Computed values

Within r²SCAN, Li8Pd in I4/mmm, No. 139 is found to have a density of 1.718 g/cm³, a mean distance to the nearest neighbour of 2.740 Å, a lattice constant a of 8.837 Å, a lattice constant c of 4.010 Å and a mean distance from the Li site to its 12 nearest neighbours of 2.931 Å. Within r²SCAN, Cu4Ga in I-42m is found to have a density of 7.830 g/cm³, a mean distance to the nearest neighbour of 2.359 Å, a lattice constant a of 4.816 Å, a lattice constant c of 5.924 Å and a mean distance from the Cu site to its 11 nearest neighbours of 2.676 Å. C12H8Br2AgN4 in P-1, No. 2 was studied in r2SCAN+D3(BJ), where its density equals 2.378 g/cm³, its mean distance to the nearest neighbour equals 1.288 Å, its lattice constant a equals 7.114 Å, its lattice constant b equals 7.183 Å, its lattice constant c equals 8.047 Å and its mean distance from the Ag site to its 2 nearest neighbours equals 2.194 Å. Ir3Co4Ru in Cm was studied in PBEsol, where its density equals 15.71 g/cm³, its mean distance to the nearest neighbour equals 2.529 Å, its lattice constant a equals 16.86 Å, its lattice constant b equals 2.613 Å, its lattice constant c equals 4.392 Å and its β of the conventional cell equals 93.60 °. BiAu2Cs4P in Amm2, No. 38 was studied in HSE06, where its density equals 5.944 g/cm³, its mean distance to the nearest neighbour equals 3.087 Å, its lattice constant a equals 7.219 Å, its lattice constant b equals 11.50 Å, its lattice constant c equals 7.843 Å and its mean distance from the Bi site to its 2 nearest neighbours equals 2.773 Å. Within HSE06, HfGe3O8 in Cc, No. 9 is found to have a density of 7.370 g/cm³, a mean distance to the nearest neighbour of 1.858 Å, a lattice constant a of 8.998 Å, a lattice constant b of 9.768 Å, a lattice constant c of 7.008 Å and a β of the conventional cell of 129.9 °. In the lab, InN (P63mc) shows a density of 6.88 g/cm³ and a = 3.545 Å (300 K). Within r²SCAN, wurtzite indium(III) nitride is found to have a density of 6.839 g/cm³, a mean distance to the nearest neighbour of 2.163 Å, a lattice constant a of 3.551 Å, a lattice constant c of 5.728 Å and a mean distance from the N site to its 4 nearest neighbours of 2.166 Å. ZnHg2Sn2Se5 in I-4m2, No. 119 was studied in r²SCAN, where its density equals 5.856 g/cm³, its mean distance to the nearest neighbour equals 2.671 Å, its lattice constant a equals 4.339 Å, its lattice constant c equals 33.10 Å and its mean distance from the Sn site to its 4 nearest neighbours equals 2.901 Å. Within r²SCAN, Zr2MoGe2 in P4/mbm is found to have a density of 7.875 g/cm³, a mean distance to the nearest neighbour of 2.625 Å, a lattice constant a of 6.829 Å, a lattice constant c of 3.831 Å and a mean distance from the Ge site to its 9 nearest neighbours of 2.737 Å. When unstrained ErP (Fm-3m) is measured, the density is 7.472 g/cm³ (X-ray). ErP in Fm-3m (+3.6% biaxial strain in the (110) plane) was studied in PBEsol (remark: not the ground state), where its density equals 7.333 g/cm³, its mean distance to the nearest neighbour equals 2.795 Å, its shortest distance from Er to its first shell of neighbours equals 2.795 Å, its longest distance from Er to its first shell of neighbours equals 2.878 Å and its strain normal to the (110) plane equals -2.407 %. SnZn6S7 in R3m was studied in r²SCAN, where its density equals 4.156 g/cm³, its mean distance to the nearest neighbour equals 2.356 Å, its lattice constant a equals 3.825 Å, its lattice constant c equals 69.58 Å and its mean distance from the Sn site to its 4 nearest neighbours equals 2.779 Å. NiCoLa2C in P4/mmm, No. 123 was studied in r²SCAN, where its density equals 6.833 g/cm³, its mean distance to the nearest neighbour equals 2.404 Å, its lattice constant a equals 5.265 Å, its lattice constant c equals 3.572 Å and its mean distance from the Ni site to its 22 nearest neighbours equals 3.660 Å. DySnO in P4/nmm was studied in PBEsol (remark: not the ground state), where its density equals 8.293 g/cm³, its mean distance to the nearest neighbour equals 2.498 Å, its lattice constant a equals 3.934 Å, its lattice constant c equals 7.692 Å and its mean distance from the Dy site to its 4 nearest neighbours equals 2.225 Å. In experiments on Cu3SbSe4 (sphalerite), the density is 6 g/cm³ (experimental). Cu3SbSe4 in Amm2, No. 38 was studied in r²SCAN, where its density equals 5.993 g/cm³ and its mean distance to the nearest neighbour equals 2.426 Å. Within r²SCAN, Ga4RhIr in P4/mmm, No. 123 is found to have a density of 9.453 g/cm³, a mean distance to the nearest neighbour of 2.536 Å, a lattice constant a of 4.162 Å, a lattice constant c of 5.820 Å and a mean distance from the Ga site to its 4 nearest neighbours of 2.539 Å. V2MoBaO8 in P-3m1, No. 164 was studied in r²SCAN, where its density equals 4.013 g/cm³, its mean distance to the nearest neighbour equals 1.824 Å, its lattice constant a equals 5.556 Å, its lattice constant c equals 7.169 Å and its mean distance from the Mo site to its 6 nearest neighbours equals 1.972 Å.